Calculated properties

crystal, space group, case, functional, remark, result
Y₅CN₄, R3̄m, "neutral V_Y (site 2 of 3), 30-atom cell", r²SCAN, -, density of states within about 0.4 eV of the Fermi level 0.365 states/eV per atom
AgZn₂GaO₄(100) surface, I4̄2m, 4.8 Å film, r²SCAN, -, ionization energy 6.74 eV
VSnS4, P21/c, "neutral S-on-V antisite, 24-atom cell, from the pure elements", BLYP, doubtful: it includes the strain energy of another functional's geometry, formation energy 4.77 eV
Sr₃Ca₅(112̄0) surface, R3̄m, 10.0 Å film, r2SCAN+SOC, -, work function 2.70 eV
hexagonal NbB₂, -, "Ga_Nb, 12.5% Ga", HSE12, -, density of states within about 0.4 eV of the Fermi level 0.283 states/eV per atom
A15 Mo₃Ir, -, "Ga_Ir, 1 in 8", SOGGA, -, substitution energy -0.42 eV
Mg₂HgZnS₄(112̄0) surface, P3m1, 9.9 Å film, SG4, -, ionization energy 5.69 eV
Mo₂Al(101̄1) surface, P3̄m1, 4.4 Å film, HSE, -, density of states within about 0.2 eV of the Fermi level 0.671 states/eV per atom
Ti₄Au₄AlIn₃, Imm2, -, r²SCAN, -, shear modulus (Hill average) 48.89 GPa; Young's modulus (Hill average) 130.2 GPa; energy of mixing from TiAuAl and TiAuIn in the P63/mmc structure 6.174 meV/atom; Poisson's ratio (Hill average) 0.332; longitudinal speed of sound in a polycrystal 4.311 km/s; transverse speed of sound in a polycrystal 2.164 km/s
Ba₂La₂CuAgO₈, Amm2, -, mBEEF, -, density of states within about 0.4 eV of the Fermi level 0.246 states/eV per atom
VSnS₂Se₂, Pm, "P_Se (site 1 of 4), 12.5% P", r2SCAN+D3(BJ), -, lattice constant a 6.407 Å; lattice constant b 3.529 Å; lattice constant c 11.70 Å; mean distance from the doped site to its 3 nearest neighbours 2.484 Å; change in volume per atom -0.687 %
BaTiNiAs₂, -, "(100) slab, about 12 Å thick, with Zr for the outermost Ti", HSE, -, net magnetic moment 0.00 μB/atom
Au3In2Sb, C2/m, "neutral H interstitial, 36-atom cell, from the pure elements", rev-vdW-DF2, doubtful: it includes the strain energy of another functional's geometry, formation energy 0.88 eV
Pd₂Ni₂GeSi, P4mm, "neutral Ge_Pd (next to 4 Ge, 4 Ni, 4 Pd and 1 Si), 24-atom cell, from the pure elements", mBEEF, doubtful: it includes the strain energy of another functional's geometry, formation energy 2.85 eV
TaMo(110) surface, I4/mmm, 4.8 Å film, r2SCAN+SOC, doubtful: it includes the strain energy of another functional's geometry, surface energy 3.32 J/m2
ZnPSeS2, C2/m, -, PET-OMAD-S+D3(BJ) (machine-learned potential), -, shear modulus (Hill average) 27.83 GPa; Young's modulus (Hill average) 68.54 GPa; Poisson's ratio (Hill average) 0.231
FeRh5Pt4, P4/mmm, -, GGA-PBEsol, not the ground state, density of states within about 0.4 eV of the Fermi level 1.450 states/eV per atom; spin polarisation near the Fermi level 3.38 %; largest spin moment on one atom 2.423 μB
BaTeSe, Imm2, "neutral V_Ba (next to 3 Se and 4 Te), 36-atom cell", HSEsol, -, density of states within about 0.4 eV of the Fermi level 0.194 states/eV per atom
HgBiAs, P3m1, "neutral Bi_As, 27-atom cell", HSE, -, density of states within about 0.4 eV of the Fermi level 0.208 states/eV per atom
MgVO₃, Cmcm, "Ta_V, 1 in 6", GGA-PBEsol, -, calculated widest gap near the Fermi level 2.648 eV; calculated gap between filled and empty levels 0.304 eV
Ba2SrS3, P-3m1, -, r²SCAN, -, lattice constant a 4.449 Å; lattice constant c 10.93 Å
Sr3Al2O6, I4/mmm, "(101) surface, 3.7 Å film", HSE, -, electron affinity 1.83 eV
Hf5ZrMnZn5, Imm2, -, SevenNet-0 (machine-learned potential), -, transverse speed of sound in a polycrystal 1.081 km/s; elastic Debye temperature 140.3 K
AgCu₂PS₄, Pmn2₁, "Sb_S (site 1 of 3), 1 in 16", vdW-DF2, "doubtful: the moment doesn't fit the electron count, so bands are partly filled on this k-mesh", net spin moment of the cell 0.501 μB; largest spin moment on one atom 0.172 μB
CaMgLa₂, P4mm, -, MACE-MPA-0 (machine-learned potential), -, shear modulus (Hill average) 17.96 GPa; Young's modulus (Hill average) 43.54 GPa; elastic constant C11 48.17 GPa; elastic constant C12 9.05 GPa; elastic constant C13 19.63 GPa; elastic constant C33 34.35 GPa
TaW₅Mo, Fmm2, -, EAM (force field), -, lowest optical phonon at the zone centre (negative if imaginary) 50.78 cm⁻¹
TaNb2WSe8, Imm2, "neutral Se vacancy (site 2 of 4), 24-atom cell, from the pure elements", HSE06+D3(BJ), doubtful: it includes the strain energy of another functional's geometry, formation energy 2.68 eV
CoPdNi₃(010) surface, Cm, 6.4 Å film, GGA-PBEsol, -, net magnetic moment 0.88 μB/atom
TiPt2Al, P4/mmm, "(110) surface, 8.0 Å film", r2SCAN+SOC, -, density of states within about 0.2 eV of the Fermi level 0.748 states/eV per atom
TaNb₂MoS₈, P6̄m2, "Sb_Ta, 1 in 4", MS-PBEl, doubtful, net spin moment of the cell 6.745 μB
ZrTiAs₂(112̄0) surface, R3m, 3.7 Å film, GGA-PBEsol, -, work function 4.37 eV
NbIr, -, "(001) slab, about 10 Å thick", rMS-RPBEl, -, density of states within about 0.2 eV of the Fermi level 0.732 states/eV per atom